DFT results

low-density amorphous InGaZnO4 (5.53 g/cm³) with an O vacancy (sample average) was studied in HSE (remark: a learned potential made the glass; not checked against measurements), where its long-range migration barrier from the deepest site (charge +2) equals 1.43 eV.